crystal & space group & case & functional & work function Φ [eV] \\
\hline
Ti4TaC4 & I4/m & (110) surface, ending in TiC over C & DFT-r2SCAN & 3.88 \\
SrLaRh4 & F-43m & (100) surface, ending in 2 Rh over La & DFT-r2SCAN & 3.97 \\